DFT results

TaNbP2 (C2), C2 atomic arrangement / HSE03 (remark: doubtful: it includes the strain energy of another functional's geometry) / energy relative to the Pc ordering with 38% unlike pairs -0.168 meV per atom